Computed values

PBEsol predicts that a GeSiCSn(11-20) slab in P3m1, trigonal (5.6 Å slab) has an average nearest-neighbor distance ⟨d_NN⟩ of 2.046 angstrom, a slab thickness between the outermost nuclei of 4.672 angstrom and a minimum interatomic distance of 1.771 angstrom. PBE predicts that a TaN(10-10) slab in P-62m, hexagonal (6.0 Å slab) has an average nearest-neighbor distance ⟨d_NN⟩ of 1.983 angstrom, a slab thickness between the outermost nuclei of 4.559 angstrom and a minimum interatomic distance of 1.924 angstrom. PBEsol predicts that a (100)-oriented film of Mg4ZnO5 (thickness ≈ 13 Å, indexed as {211} in the underlying cubic cell, Cd substituted for the outermost Mg) has an average nearest-neighbor distance ⟨d_NN⟩ of 2.067 angstrom, a thickness between the outermost atoms of 12.40 angstrom and a substituent–host nearest-neighbor distance in the film of 2.178 angstrom. PBE gives an ultrathin sheet of SbI3 an average nearest-neighbor distance ⟨d_NN⟩ of 3.058 angstrom, a thickness between the outermost atoms of 3.575 angstrom, a unit cell dimension a of 7.664 angstrom and a mean nearest-neighbour (NN) distance of antimony for a coordination number of 6 of 3.058 angstrom. PBEsol predicts that a GaBNSb(11-20) slab in R3m, rhombohedral (3.5 Å slab) has an average nearest-neighbor distance ⟨d_NN⟩ of 1.730 angstrom, a slab thickness between the outermost nuclei of 2.640 angstrom and a minimum interatomic distance of 1.400 angstrom. rev-vdW-DF2 predicts that an ultrathin sheet of Fe2SSe in P4mm, tetragonal (2 monolayers) (remark: doubtful) has an average nearest-neighbor distance ⟨d_NN⟩ of 2.193 angstrom, a thickness between the outermost atoms of 7.860 angstrom and an avg. interlayer spacing of 5.246 angstrom. PBE gives the (001) surface of CuAl4 in C2/m (5.9 Å film) an average nearest-neighbor distance ⟨d_NN⟩ of 2.658 angstrom, a slab thickness between the outermost nuclei of 4.578 angstrom and a minimum interatomic distance of 2.599 angstrom. PBEsol predicts that a GaSb(100) slab in I-4m2, tetragonal (16.4 Å slab) has an average nearest-neighbor distance ⟨d_NN⟩ of 2.793 angstrom, a slab thickness between the outermost nuclei of 13.99 angstrom and a minimum interatomic distance of 2.788 angstrom.